r²SCANh run on sulvanite-type Cu3TaS4 (P-43m) finished: formation energy per atom = -0.77 eV/atom
r2SCAN meta-GGA run on Li3B2O4F (Amm2) finished: formation energy per atom = -2.63 eV/atom
DFT (PBE) run on Ca5(BO3)3F (Cm) finished: formation energy per atom = -3.00 eV/atom
DFT (PBE) run on Sc2Mo4Al3B6 (R-3m) finished: formation energy per atom = -0.60 eV/atom
r2SCAN meta-GGA run on TiBaSe3 (Pnma, no. 62) finished: formation energy per atom = -1.73 eV/atom
r2SCAN meta-GGA run on Ta2MnFe3 (P63/mmc) finished: formation energy per atom = -0.08 eV/atom
r2SCAN meta-GGA run on Au2Fe6NbGe4 (P6/mmm, no. 191) finished: formation energy per atom = -0.03 eV/atom
r2SCAN meta-GGA run on FeHg2F5 (I-4, no. 82) finished: formation energy per atom = -1.80 eV/atom